DFT results

formula	space group	theory	volume [Å³/atom]
ZnN$_6$	C2, no. 5	PBEsol	14.0